Calculated properties

In⁺ + NCO⁻ ion-pair channel in electron collisions with gas-phase In(NCO) by CCSD(T)//ωB97X-D3(BJ) (remark: not checked against measurements) -> thermodynamic threshold energy at 0 K 6.37 eV
SiI3N(C(CH3)(NCH3))(CH3) adsorbed on Si-terminated MnP-type RhSi(011) (axes b < a < c) by detailed balance with unit sticking on optB88-vdW//rev-vdW-DF2 (remark: the same calculation in rev-vdW-DF2 missed its lab check on binding energies; a lower, chelated state may have been missed) -> log₁₀ of the desorption rate coefficient in s⁻¹ at 200 °C 3.4, log₁₀ of the desorption rate coefficient in s⁻¹ at 300 °C 6.4, log₁₀ of the desorption rate coefficient in s⁻¹ at 400 °C 8.4